First-principles data

When CaSb2H2F14 [P2_1/c, monoclinic] is calculated with r²SCAN, the shortest H–F bond length is 0.96 angstrom, the shortest Sb–F bond length is 1.86 angstrom and the shortest Ca–F bond length is 2.30 angstrom. When TlICl5 [C2/c, monoclinic] is calculated with r2SCAN+rVV10, the shortest I–Cl bond length is 2.50 angstrom and the shortest Tl–Cl bond length is 2.58 angstrom. When K2B4O5(OH)4·H2O [P-1, triclinic] is calculated with r²SCAN, the shortest H–O bond length is 0.97 angstrom, the shortest B–O bond length is 1.36 angstrom and the shortest K–O bond length is 2.74 angstrom. We ran r2SCAN+rVV10 on RbPCl6 [C2/c, monoclinic] and found that its shortest P–Cl bond length is 2.15 angstrom and its shortest Rb–Cl bond length is 3.41 angstrom.